Formula & Symmetry & System & Functional & Remark & Direct multiphonon capture cross-section at 300 K (electron capture at charge 0) [cm²] \\
\hline
alpha-Al2O3 & R-3c & Co replacing Al, total magnetic moment 0 μB for q = 0 and 1 μB for q = -1, metastable configuration at q = -1 & r2SCAN + one-dimensional multiphonon theory with HSE06 coupling & a lower electronic state was found; from an extrapolated curve; such values missed their lab check badly, and real capture can be far faster & 6.9e-23 \\
rutile (TiO2) & - & Re replacing Ti, spin state with total moment 3 μB for defect charge 0 and 4 μB for defect charge -1 & DD-r2SCAN + one-dimensional multiphonon theory with HSE06 coupling & the spin is unsure; depends on the cell's size; from an extrapolated curve; such values missed their lab check badly, and real capture can be far faster & 4.7e-16 \\